DFT results

crystal	symmetry	case	functional	remark	work function [eV]
Sr2AgGe2(001) slab	C2/m	9.8 Å slab	HISS	-	3.15
Zr4NiZn3(110) slab	P4/mmm	6.9 Å slab	r2SCAN meta-GGA	-	4.01
BaCuSn(100) slab	P4/nmm	11.7 Å slab	r2SCAN meta-GGA	-	2.85
Sc2Ru3Al(100) slab	Cmmm	10.8 Å slab	HSE06 hybrid DFT	-	4.27
ZrCo2Ni4(101) slab	I4/mmm	3.7 Å slab	DFT (PBEsol)	-	5.08
CaPdAlSi2	I-4m2	(100) surface, 6.1 Å film	N12	-	3.98
Ni5As2(010) slab	Ibam	11.2 Å slab	BEEF-vdW	-	4.85
Pd3InSn(100) slab	C2/m	9.7 Å slab	r2SCAN meta-GGA	-	4.31
ZrMoSi	Pnma	(001) surface, 8.2 Å film	optB88-vdW	-	4.37
NbWMo4(100) slab	Cmm2	4.7 Å slab	r2SCAN meta-GGA	-	3.94
IrRhZnAl(110) slab	F-43m	8.4 Å slab	optB88-vdW	-	5.00
MgLa2(001) slab	Cmcm	8.6 Å slab	HSE06 hybrid DFT	doubtful: the cells may differ in a second way, such as a distortion that only some of them made, so their differences needn't come from the stated change	3.05
MnIr2Al4	-	(0001)-oriented film, thickness t ≈ 13 Å (ordered-cell indices), Sn substitution at the outermost Al sites	HSE06 hybrid DFT	doubtful	4.49
Ti4CN3(110) slab	P2/c	7.6 Å slab	r2SCAN+D3(BJ)	-	2.74
Cu2P	-	(111)-oriented film, thickness of about 12 Å, with substitution of the outermost Cu by Au	r2SCAN meta-GGA	-	4.57
La3Pt4Ge2(010) slab	C2/m	8.6 Å slab	vdW-DF-cx	-	3.49
Sc2Hf2Co3(10-11) slab	R-3m	11.2 Å slab	DFT (PBEsol)	-	3.30
HfIr8	I4/mmm	(100) surface, 8.2 Å film	DFT (PBEsol)	-	4.95
SnSeTe(010) slab	Pnma	4.0 Å slab	r2SCAN meta-GGA	-	5.35
Ag2Cu7Al3(010) slab	Imm2	11.1 Å slab	HISS	-	4.39
ordered Ta1.5Nb1.5Pt(10-10) slab	R32	8.4 Å slab	HSE06 hybrid DFT	-	4.04
HfPt3Pd4(100) slab	Immm	9.8 Å slab	DFT (PBEsol)	-	5.04
InAu5Sb2(100) slab	P21/m	9.7 Å slab	HSE06 hybrid DFT	-	4.57
HfSnSe4	-	2D form	DFT (PBEsol)	doubtful	5.83
Ti3Cu4Si2(10-10) slab	P-62m	5.2 Å slab	vdW-DF3-opt2	-	3.98
Ti6AuAs2(10-10) slab	P-62m	12.1 Å slab	HSE06 hybrid DFT	-	4.13
VMoFe2(110) slab	P4/mmm	5.8 Å slab	SCAN+rVV10	doubtful	4.63
WRh3(100) slab	Pmmn	10.8 Å slab	DFT-LDA	-	5.43
La6RhCo2(11-20) slab	P-31m	3.5 Å slab	DFT (PBEsol)	-	2.82
Rh3NiB2(100) slab	C2/m	16.4 Å slab	N12	-	4.50
Pt7Ag5(100) slab	P2/m	11.9 Å slab	BLYP	-	4.87
Zr2AlSi2	Immm	(100) surface, 5.8 Å film	BEEF-vdW	-	4.43